Simulation summary

La$_2$FeZnO$_6$ (space group R-3), at p = 10 GPa by PBEsol -> lowest q = 0 optical phonon frequency ν$_{opt}$ (minus sign if imaginary) 69.08 cm⁻¹
wurtzite SiGe (space group P6$_3$mc) by r2SCAN -> lowest q = 0 optical phonon frequency ν$_{opt}$ (minus sign if imaginary) 79.15 cm⁻¹